Simulation summary

Task: estimate the HISS result for RuIn3 in No. 62.
Answer: electronic density of states near the Fermi level (within about 0.4 eV) 0.249 states/eV per atom

Task: estimate the HSEsol result for a substitutional Ti impurity at the vanadium site in V2MoB6 in No. 191 (1 in 6).
Answer: electronic density of states near the Fermi level (within about 0.4 eV) 0.288 states/eV per atom

Task: estimate the rev-vdW-DF2 result for a substitutional Bi impurity at the Si site (site 2 of 5) in Si4C in No. 44 (1 in 40).
Answer: electronic density of states near the Fermi level (within about 0.4 eV) 0.112 states/eV per atom

Q: What does optB88-vdW give for a neutral La vacancy in LaPtInGa2 in P4/nmm (30-atom cell)?
A: The electronic density of states near the Fermi level (within about 0.4 eV) is 0.490 states/eV per atom.

Task: estimate the HSE06 hybrid DFT result for Ga substituting for Zn in Nb4ZnC2P in P-6m2 (1 in 4).
Answer: electronic density of states near the Fermi level (within about 0.4 eV) 0.274 states/eV per atom

Task: estimate the BEEF-vdW result for Zr4Ta2SiC4 in No. 12.
Answer: electronic density of states near the Fermi level (within about 0.4 eV) 0.340 states/eV per atom and mixing energy relative to Zr4Ta2C5 and Zr4Ta2Si5 in the C2/m structure 157.6 meV atom⁻¹

Task: estimate the r2SCAN+SOC result for Au5AgGa in No. 123.
Answer: electronic density of states near the Fermi level (within about 0.4 eV) 0.288 states/eV per atom

Task: estimate the r2SCAN meta-GGA result for a neutral Pd-site vacancy (site 2 of 4) in FePd9Ag2 in No. 123 (24-atom cell).
Answer: electronic density of states near the Fermi level (within about 0.4 eV) 0.781 states/eV per atom, spin polarization near the Fermi level -26.97 %, net spin magnetic moment per cell 11.16 μB and largest local magnetic moment (spin contribution) 3.619 μB

Q: What does r2SCAN meta-GGA give for a substitutional Pb impurity at the Ge site in V5BGe3 in No. 193 (8.33% Pb)?
A: The electronic density of states near the Fermi level (within about 0.4 eV) is 0.717 states/eV per atom.

Task: estimate the AM05 result for SrMo6PS7 in No. 148 (far pair).
Answer: electronic density of states near the Fermi level (within about 0.4 eV) 0.511 states/eV per atom

Q: What does HSE06 hybrid DFT give for a substitutional Si impurity at the Ga site in RuCoGaGe in No. 216 (1 in 8)?
A: The electronic density of states near the Fermi level (within about 0.4 eV) is 0.386 states/eV per atom.

Task: estimate the r2SCAN meta-GGA result for Ba3Pt4Zn7 in No. 2.
Answer: electronic density of states near the Fermi level (within about 0.4 eV) 0.401 states/eV per atom

Task: estimate the HSE06 hybrid DFT result for a neutral Sc vacancy in ScFeSi in P4/nmm (24-atom cell).
Answer: electronic density of states near the Fermi level (within about 0.4 eV) 0.399 states/eV per atom

Task: estimate the r2SCAN+D3(BJ) result for Mg8YZn4 in No. 12.
Answer: electronic density of states near the Fermi level (within about 0.4 eV) 0.309 states/eV per atom

Q: What does DFT (PBEsol) give for MgNiSi in No. 129?
A: The electronic density of states near the Fermi level (within about 0.4 eV) is 0.526 states/eV per atom.

Q: What does r2SCAN meta-GGA give for a substitutional Fe impurity at the Mn site in YMn4Al8 in No. 139 (25% Fe)?
A: The electronic density of states near the Fermi level (within about 0.4 eV) is 0.432 states/eV per atom, the spin polarization near the Fermi level is -31.45 %, the net spin magnetic moment per cell is 9.512 μB and the largest local magnetic moment (spin contribution) is 3.007 μB.

Task: estimate the r2SCAN+SOC result for I substituting for Br (site 1 of 2) in Rb2WClBr5 in I4mm (1 in 20).
Answer: electronic density of states near the Fermi level (within about 0.4 eV) 0.659 states/eV per atom

Task: estimate the optB88-vdW result for ZnSe in Fm-3m.
Answer: electronic density of states near the Fermi level (within about 0.4 eV) 0.401 states/eV per atom

Q: What does r2SCAN meta-GGA give for a substitutional C impurity at the N site (site 4 of 4) in ZrTi2N3 in No. 164 (1 in 24)?
A: The electronic density of states near the Fermi level (within about 0.4 eV) is 0.375 states/eV per atom.

Task: estimate the r2SCAN meta-GGA result for a neutral Ni-site vacancy (12-fold site) in Ni7Cu2 in No. 189 (27-atom cell).
Answer: electronic density of states near the Fermi level (within about 0.4 eV) 1.057 states/eV per atom, spin polarization near the Fermi level -69.25 %, net spin magnetic moment per cell 12.94 μB and largest local magnetic moment (spin contribution) 0.790 μB

Q: What does optB88-vdW give for RuPt2O6 in No. 162?
A: The electronic density of states near the Fermi level (within about 0.4 eV) is 0.449 states/eV per atom, the spin polarization near the Fermi level is -52.55 % and the largest local magnetic moment (spin contribution) is 1.243 μB.

Task: estimate the HSE06 hybrid DFT result for a neutral Mg vacancy in CaMg2Zn9 in C2/m (36-atom cell).
Answer: electronic density of states near the Fermi level (within about 0.4 eV) 0.239 states/eV per atom

Q: What does HSEsol give for Y4Zn3Al in Pmmm?
A: The electronic density of states near the Fermi level (within about 0.4 eV) is 0.583 states/eV per atom.

Q: What does BEEF-vdW give for a neutral Te-on-Ni antisite (8-fold site) in VNi2Te3 in No. 11 (24-atom cell)?
A: The electronic density of states near the Fermi level (within about 0.4 eV) is 0.667 states/eV per atom.